Simulation summary

Compound & Symmetry & Functional & Result \\
\hline
IrF4 & Fdd2 & r²SCAN & 44 component of the elastic stiffness tensor in Voigt notation 19.6 GPa; 55 component of the elastic stiffness tensor in Voigt notation 10.9 GPa; 66 component of the elastic stiffness tensor in Voigt notation 42.7 GPa \\
C6H4Br2S & P21/c & r2SCAN+rVV10 & ΔE_f 0.11 eV/atom \\
LuAlO3 & I4/mcm & r2SCAN shifted to the HSE06 gap & absorption threshold for vertical transitions at α = 1 μm⁻¹ 6.46 eV; theoretical E_onset − E_g 0.78 eV; absorption threshold for vertical transitions at α = 10 μm⁻¹ 7.07 eV; direct optical absorption coefficient α at λ = 589 nm 0.00 per μm; theoretical maximum power conversion efficiency of a 0.5 μm thick solar cell from direct absorption 0.0 % \\
Cm2Sn2O7 & Fd-3m & r²SCAN & splitting between the top valence band and the next same-spin band 0.13 eV \\